At the DFT (r2SCAN) level, zinc gallate (ZnGa<sub>2</sub>O<sub>4</sub>) (space group Pbam) shows a D<sub>calc</sub> of 5.89 g/cc, an E<sub>compound</sub> − E<sub>competing</sub> phases of 134 meV per atom and a cohesive energy E<sub>c</sub> of 4.52 eV/atom. Experimentally, ZnGa2O4 (spinel, Fd-3m) has a density of 6.08 g/cm³ (X-ray density).
According to DFT (r2SCAN), fergusonite LuNbO4 (space group C2/c) has a D<sub>calc</sub> of 7.75 g/cc, an E<sub>compound</sub> − E<sub>competing</sub> phases of -105 meV per atom and a cohesive energy E<sub>c</sub> of 7.11 eV/atom.
At the r2SCAN+rVV10 level, Rb2AgAs (space group Cmcm) shows a D<sub>calc</sub> of 4.58 g/cc and a cohesive energy E<sub>c</sub> of 2.44 eV/atom.
According to r2SCAN+rVV10, YIrC (space group P4<sub>2</sub>/mmc) has a D<sub>calc</sub> of 9.95 g/cc, an E<sub>compound</sub> − E<sub>competing</sub> phases of 32 meV per atom, a cohesive energy E<sub>c</sub> of 7.16 eV/atom and a total density of states (TDOS) at E<sub>F</sub> of 0.40 per eV per atom.
At the r2SCAN+rVV10 level, YBi2O4Cl (space group P4/mmm) shows a D<sub>calc</sub> of 7.66 g/cc and a cohesive energy E<sub>c</sub> of 5.07 eV/atom.
According to DFT (r2SCAN), calcium fluoroberyllate (CaBeF<sub>4</sub>) (space group I4<sub>1</sub>/a) has a D<sub>calc</sub> of 3.20 g/cc and a cohesive energy E<sub>c</sub> of 5.46 eV/atom.
According to DFT (r2SCAN), LiPt<sub>2</sub>CuH (space group P4/mmm) has a D<sub>calc</sub> of 13.78 g/cc, an E<sub>compound</sub> − E<sub>competing</sub> phases of 41 meV per atom, a cohesive energy E<sub>c</sub> of 4.19 eV/atom and a total density of states (TDOS) at E<sub>F</sub> of 0.29 per eV per atom.
At the DFT (r2SCAN) level, TiAl4C4 (space group R-3m) shows a D<sub>calc</sub> of 3.61 g/cc, an E<sub>compound</sub> − E<sub>competing</sub> phases of 235 meV per atom, a cohesive energy E<sub>c</sub> of 5.66 eV/atom and a total density of states (TDOS) at E<sub>F</sub> of 0.10 per eV per atom.
According to DFT (r2SCAN), copper(II) sulfide (CuS) (space group P-6m2) has a D<sub>calc</sub> of 4.73 g/cc, an E<sub>compound</sub> − E<sub>competing</sub> phases of 11 meV per atom, a cohesive energy E<sub>c</sub> of 3.71 eV/atom and a total density of states (TDOS) at E<sub>F</sub> of 0.28 per eV per atom. Experiment gives CuS (P63/mmc) a cohesive energy of 670.2 kJ/mol (298.15 K, atomisation enthalpy at 298 K). Experiment gives CuS (covellite, P63/mmc) a density of 4.8 g/cm³.
At the r2SCAN+rVV10 level, VO2F (space group Cc) (no spin) shows a D<sub>calc</sub> of 3.65 g/cc and a cohesive energy E<sub>c</sub> of 5.50 eV/atom.
According to r2SCAN+rVV10, NaYS2 (space group R-3m) has a D<sub>calc</sub> of 3.27 g/cc, an E<sub>compound</sub> − E<sub>competing</sub> phases of -150 meV per atom and a cohesive energy E<sub>c</sub> of 5.06 eV/atom.
At the DFT (r2SCAN) level, KZr<sub>2</sub>Te<sub>3</sub> (space group P-6m2) shows a D<sub>calc</sub> of 5.87 g/cc, a cohesive energy E<sub>c</sub> of 4.26 eV/atom and a total density of states (TDOS) at E<sub>F</sub> of 0.663 per eV per atom.